formula & symmetry & method & remark & bulk elastic modulus [GPa] \\
\hline
InS & P$\bar{3}$m1 & HSE06+D3 & - & 24 \\
IrSnTe4 & P2/m & rVV10 & - & 49 \\
AlLi$_2$BSe$_4$ & I$\bar{4}$ & PBEsol & - & 47 \\
BiPTe & Pnma & PBEsol & - & 38 \\
Li$_7$Co & Fm$\bar{3}$m & PBEsol & not the ground state & 20 \\
Ga$_3$Zn$_5$La$_2$ & P$\bar{4}$m2 & PET-OMat-S (machine-learned potential) & - & 68 \\
Cu$_4$AgRu$_3$ & P2/m & PET-OMat-S (machine-learned potential) & - & 176 \\
GaNiSe$_2$ & P$\bar{4}$m2 & PET-OMat-S (machine-learned potential) & - & 62 \\